When Al diffusion along the Σ13 (510)[001] symmetric tilt grain boundary in bcc Mo is calculated with DFT (PBEsol) (remark: the same calculation in r2SCAN missed its lab check), the migration energy of the substitutional aluminum–molybdenum vacancy complex along [1-50] is 3.15 eV and the activation energy for migration of the Al interstitial or interstitialcy along [001] is 1.77 eV.